r2SCAN predicts that tetragonal Cu₄CoS₄ (I4̄2m) has a mean net atomic charge of Cu from Bader analysis of 0.59 e, a mean net atomic charge of Co from Bader analysis of 0.79 e and a mean net atomic charge of S from Bader analysis of -0.79 e.
r2SCAN gives monoclinic Au₈Ga₂Sn (C2/m) a Drude plasma energy ħΩ_p of 6.03 eV, a vF,rms of 8.83 ×10⁵ m/s, a bulk resistivity × electron mean free path of 12.8 ×10⁻¹⁶ Ω m², a minimum plasma frequency of 5.71 eV, a largest principal value of ωp of 6.34 eV and a ρλ along the most favorable axis of 11.2 ×10⁻¹⁶ Ω m².
r2SCAN gives tetragonal LaCu₂Al₂ (I4/mmm) a shear elastic modulus of 41.4 GPa, an elastic modulus of 108 GPa, a Poisson's ratio ν of 0.30, a ρ_calc of 5.70 g/cm^3, a bulk modulus of 89.8 GPa and an elastic anisotropy (universal index) of 0.85.
r2SCAN predicts that hexagonal ScNi₆Si₆ (P6/mmm) has an interband part of Im ε(ω) at a photon energy of 3 eV of 15 and an interband part of Im ε(ω) at a photon energy of 5 eV of 14.